First-principles data

r²SCAN predicts that In3P2As (P3m1) has a calculated widest DOS gap near the Fermi level E_F of 0.610 eV and a calculated HOMO-LUMO energy gap ΔE_HL of 0.610 eV. r²SCAN gives a La substitutional on Ba in Ba2ZrPbO6 (Fm-3m, cubic) (1/8 substitution) (remark: doubtful: the moment doesn't fit the electron count, so bands are partly filled on this k-mesh) a calculated widest DOS gap near the Fermi level E_F of 2.471 eV and a calculated HOMO-LUMO energy gap ΔE_HL of 0.000 eV.